DFT-r2SCAN predicts that palladium germanide (Pd₂Ge) [P4/nmm, No. 129] has a volume per atom of 15.5 Å³/atom.
EAM (force field) gives intermetallic Co₂Ni₃Pd₃ [P2/m, No. 10] (+1% uniaxial strain along [010]) a volume per atom of 12.7 Å³/atom.